DFT results

[r2SCAN meta-GGA] HfTiO4 (P21/c): cell volume per atom = 11.2 Å³/atom
[r2SCAN meta-GGA] Rb₂PtTeSe (Imm2, no. 44): cell volume per atom = 32.5 Å³/atom
[r2SCAN+rVV10] niobium palladium telluride (Nb₂Pd₅Te₅) (C2, no. 5): cell volume per atom = 24.3 Å³/atom
[r2SCAN meta-GGA] La-Bi compound La₃Bi (Pm3̄m, no. 221): cell volume per atom = 32.5 Å³/atom